First-principles data

Formula & Symmetry & Functional & Computed band gap [eV] & experiment \\
\hline
Ba$_5$Ge$_2$N$_6$ & C2/c & HSE06 with spin-orbit coupling & 2.32 & - \\
InGa$_4$As$_5$ & P2$_1$ & G0W0 with spin-orbit coupling & 1.15 & Ga0.8In0.2As (alloy, F-43m): band gap 1.13 eV (film, 300 K, direct, epitaxial single crystal on (100) GaAs, n = 1e17 to 1e18 cm-3, electroreflectance) \\